DFT results

[PET-OMat-S (machine-learned potential)] CeB3C3 (R3m) (remark: without LO-TO splitting): highest zone-center phonon frequency = 1259 cm-1
[r2SCAN] WTiN₂ (P3̄m1): density of states within about 0.2 eV of the Fermi level = 0.207 states/eV per atom, mean Fermi velocity = 4.162 10⁵ m/s
[r2SCAN] CoPdGe (P3m1): net magnetic moment = 0.48 μB/atom
[PBEsol] Ag₃Cu₃Sn₂ (Pm), biaxially strained by -0.75% in the (001) plane: longest distance from Sn to its first shell of neighbours = 3.348 Å, strain normal to the (001) plane = 1.252 %
[PBE+U] CsNiF4 (P4/n): lattice constant a = 7.851 Å, lattice constant c = 6.381 Å
[MACE-MPA-0 (machine-learned potential)] YSc₃Al₃N₇ (I4mm): volume = 11.0 Å³/atom
[PET-OMAD-S (machine-learned potential)] ZrMoO₄ (P2₁): volume = 10.8 Å³/atom
[PBE] Cu2InGaO4 (P-3m1): shear modulus (Hill average) = 40.09 GPa, Young's modulus (Hill average) = 108.8 GPa, elastic constant C11 = 164.1 GPa, elastic constant C12 = 76.77 GPa, elastic constant C13 = 93.41 GPa, elastic constant C33 = 353.9 GPa
[r2SCAN] YLuRu₆C₄ (P6/mmm), biaxially strained by +0.75% in the (0001) plane: volume = 12.6 Å³/atom
[SevenNet-0 (machine-learned potential)] InNi2Sb (P-6m2): elastic constant C44 = 36.54 GPa, Poisson's ratio (Hill average) = 0.386, longitudinal speed of sound in a polycrystal = 4.185 km/s, transverse speed of sound in a polycrystal = 1.805 km/s, elastic Debye temperature = 234.3 K
[EAM (force field)] FeCo₂Pd (Pmm2): lowest optical phonon at the zone centre (negative if imaginary) = 102.1 cm⁻¹
[MEAM (force field)] MnCoNi2 (Pmmm), -3% uniaxial strain along [001]: volume = 11.2 Å³/atom